Computed values

Calculations on a free-standing (111) film of 5 cation layers cut from polar orthorhombic (Pca21) HfO2 (polar axis c, at -3% biaxial strain, bare, faces named by its polarization as cut) with r²SCAN+rVV10 (remark: not checked against measurements) yield a ΔE<sub>bulk</sub> of the parent crystal at the same strain vs. the strain-free m-phase (P21/c) of 132.2 meV per cation. Calculations on a free-standing (101) slab of polar orthorhombic (Pca21) Hf<sub>0.5</sub>Zr<sub>0.5</sub>O<sub>2</sub> with 8 cation layers (polar axis c, Hf and Zr in alternate planes, at -3% biaxial strain, bare, faces named by its polarization as cut) with LDA on r²SCAN+rVV10 geometries (remark: not checked against measurements) yield a ΔE<sub>bulk</sub> of the parent crystal at the same strain vs. the strain-free m-phase (P21/c) of 78.1 meV per cation. With r²SCAN+rVV10, we obtain for a t-ZrO<sub>2</sub> (112) slab in vacuum (P42/nmc, 8 cation layers) (hkl for a 3.6 × 3.6 × 5.2 Å cell, ε<sub>biax</sub> = +3%, bare) (remark: not checked against measurements) a ΔE<sub>bulk</sub> of the parent crystal at the same strain vs. the strain-free m-phase (P21/c) of 108.7 meV per cation.